Formula & Case & Method & Remark & Result \\
\hline
clean Si₀.₅Ge₀.₅(100)-p(2×2) with buckled dimers & F atom (in F5W; bonded to W, and to Si of the surface) of reacted WF6 (split into F5W (on Ge and Si) and F (on Si)), coverage 0.82 per nm² & r²SCAN ΔSCF on r²SCAN+rVV10 geometries & not checked against measurements; one random arrangement of the alloy; other products may be lower & initial-state contribution to the F 1s core-level shift relative to F bonded to W in gas-phase WF₆ -0.25 eV \\
hydroxyl-covered anatase TiO₂(001) with a terminal OH density of 4.7 × 10¹⁴ cm⁻² & F atom (bonded to Xe; accepting an H bond from O) of intact adsorbed XeF2, coverage 0.78 per nm² & r²SCAN ΔSCF on r²SCAN+rVV10 geometries & not checked against measurements; the real surface's full reconstruction is left out; at best metastable, as a reacted form is lower & initial-state contribution to the F 1s core-level shift relative to F bonded to Xe in gas-phase XeF₂ 0.96 eV \\